Computed values

Crystal  Space group  Theory  Result
tetragonal Sc₃Ru₂Pt  P4/mmm  GGA-PBEsol  elastic constant C33 275.6 GPa; elastic constant C44 55.63 GPa; Drude plasma energy (along c) 4.898 eV; resistivity times mean free path, ρλ (mean over directions) 13.96 10⁻¹⁶ Ω m²; resistivity times mean free path, ρλ (in the basal plane) 13.54 10⁻¹⁶ Ω m²; resistivity times mean free path, ρλ (along c) 14.89 10⁻¹⁶ Ω m²
trigonal SrSnSO₆  P312  PBE0-1/3  elastic constant C33 140.2 GPa; elastic constant C44 44.26 GPa; Poisson's ratio (Hill average) 0.296; longitudinal speed of sound in a polycrystal 6.396 km/s; transverse speed of sound in a polycrystal 3.444 km/s; elastic Debye temperature 491.9 K